Simulation summary

Formula; Functional; Remark; Result
glassy Sn₀.₅₇Zn₀.₂Ga₀.₁₄Al₀.₀₉O₁.₆₈₅; r2SCAN+rVV10; a learned potential made the glass; "harmonic heat capacity (100 K) 0.174 J/(g K); harmonic heat capacity (150 K) 0.260 J/(g K); harmonic heat capacity (200 K) 0.328 J/(g K); harmonic heat capacity (250 K) 0.379 J/(g K); harmonic heat capacity (300 K) 0.418 J/(g K); harmonic heat capacity (400 K) 0.467 J/(g K)"
glassy Sn₀.₅₁Ge₀.₂₉W₀.₂O₂.₂; r2SCAN+rVV10; a learned potential made the glass; "harmonic heat capacity (500 K) 0.454 J/(g K); harmonic heat capacity (600 K) 0.471 J/(g K)"
amorphous Hf50W27Ba23 oxide; r2SCAN+rVV10; a learned potential made the glass; "harmonic heat capacity (500 K) 0.332 J/(g K); harmonic heat capacity (600 K) 0.343 J/(g K)"
amorphous Sn71Ga15In14 oxide; r2SCAN+rVV10; a learned potential made the glass; "harmonic heat capacity (500 K) 0.452 J/(g K); harmonic heat capacity (600 K) 0.467 J/(g K)"